Simulation summary

Ag5O2 (R-3m)
functional: DFT (r2SCAN)
density: 7.03 g/cm³
energy above competing phases: 167 meV/atom
cohesive energy: 2.83 eV/atom
states at Fermi level: 0.37 per eV per atom

Pb2BO3I (No. 150)
functional: DFT (r2SCAN)
net magnetic moment: 0.00 μB/atom

WZn3O6 (No. 146)
functional: r2SCAN+U
formation energy: -1.88 eV/atom

TiPrO2N (No. 19)
functional: r2SCAN+rVV10
remark: without LO-TO splitting
highest zone-center phonon frequency: 875 cm-1

LuNaSe2 (No. 166)
functional: r2SCAN+rVV10
net magnetic moment: 0.00 μB/atom

LaBi3O4S2 (Pm)
functional: DFT (r2SCAN)
calculated least direct gap: 2.08 eV

CaTe3 (No. 152)
functional: DFT (r2SCAN)
formation energy: -0.88 eV/atom

AgYPo2 (No. 156)
functional: r2SCAN with spin-orbit coupling
valley splitting of the valence edge in r2SCAN: 0.000 meV

SnThSe (No. 129)
functional: DFT (PBEsol)
phonon-limited resistivity at 300 K: 11.9 μΩ cm

Sr2Sb2O2Se3 (No. 15)
functional: r2SCAN+rVV10
density: 5.34 g/cm³
energy above competing phases: -20 meV/atom
cohesive energy: 4.29 eV/atom

Sc2PBr2 (No. 164)
functional: r2SCAN+rVV10
density: 4.01 g/cm³
energy above competing phases: -70 meV/atom
cohesive energy: 4.87 eV/atom
states at Fermi level: 0.29 per eV per atom

Ti2Pd3Pt3 (P63/mmc)
functional: DFT (PBEsol)
net magnetic moment: 0.00 μB/atom

RbCo2P2 (I4/mmm)
functional: phonons alone in r2SCAN, at 300 K
mean free path of electrons at 300 K in r2SCAN: 13.2 nm

half-Heusler RuZrSb
functional: DFT (r2SCAN)
plasma energy in r2SCAN: 4.10 eV
resistivity at 300 K of a square wire 8 nm wide in r2SCAN: 74.6 μΩ cm
phonon-limited resistivity at 77 K by Ziman's formula in r2SCAN: 10.64 μΩ cm
rise of the phonon-limited resistivity with temperature at 300 K in r2SCAN: 0.36 % per K
Drude lifetime of the electrons at 300 K in r2SCAN: 4.6 fs
ratio of the highest to the lowest resistivity by direction in r2SCAN: 1

LuSI (No. 59), temperature: 300, carriers: holes, doping: 19
functional: DFT (r2SCAN)
mobility of holes at 300 K by AMSET along the second-best axis: 12 cm²/(V s)
conductivity with 10¹⁹ holes per cm³ at 300 K by AMSET: 59 S/cm
holes' deformation potential: 2.0 eV
electronic permittivity, as AMSET was given it: 4.7

AlBeRe2 (No. 99)
functional: isotropic Eliashberg theory in PBEsol
superconducting temperature by isotropic Eliashberg theory: 0.1 K